First-principles data

| crystal | space group | case | functional | remark | result |
|---|---|---|---|---|---|
| Zr$_4$CN | No. 109 | - | optB88-vdW | doubtful: it includes the strain energy of another functional's geometry | ΔE$_f$ -1.1 eV/atom |
| Fe$_{11}$Si$_5$ | No. 221 | antimony replacing silicon ($\mathrm{Sb_{Si}}$) (site 2 of 3), 20% Sb doping | mTASK | - | density of electronic states g(E) within roughly 0.4 eV on either side of the Fermi level 0.522 states/eV per atom; spin polarization ratio near the Fermi energy -46.13 %; total spin moment m$_s$ of the cell 26.71 Bohr magnetons; maximum local spin moment 2.876 Bohr magnetons |